- orthorhombic SiS₂, under +3.6% shear between [100] and [010]: r2SCAN+D3(BJ) theoretical smallest direct gap 3.509 eV
- Ti₄AuAg [Cmmm, orthorhombic]: HISS+SOC density of states within about 0.2 eV of the Fermi level 0.306 states/eV per atom
- BaTiO3 [R-3]: B1WC theoretical band gap 5.1 eV; vs experiment: BaTiO3 (P4mm): band gap 3.1 eV (undoped, approximate)
- Mg₂Pb₂Se₃Te [Cm, monoclinic]: WC (remark: doubtful: it includes the strain energy of another functional's geometry) formation energy -0.8 eV/atom